DFT results

- an O vacancy with added H near the interface of amorphous HfO2 on amorphous Al2O3, 0.1 Å into the amorphous Al2O3 from interface 1: TASK (remark: one site in one model; the same calculation in HSE06 missed its lab check) +1/-1 trap level above the valence band edge of amorphous HfO2 4.36 eV
- interstitial O atom in the vicinity of the a-HfO2/a-SiO2 interface, depth of 3.4 Å in amorphous HfO2 from interface 2, 2 O neighbor(s) in charge state +2, 4 Hf neighbor(s) in charge state -2: hybrid DFT (HSE06) (remark: one site in one model; a metastable level; the glass itself may hold the carrier; its depth differs with its charge; this method missed its lab check) +1/0 trap level above the valence band edge of amorphous HfO2 0.10 eV, (+1/0) charge transition level below the CBM of amorphous HfO2 5.45 eV, +1/0 trap level above the valence band edge of amorphous SiO2 0.62 eV, (+1/0) charge transition level below the CBM of amorphous SiO2 6.85 eV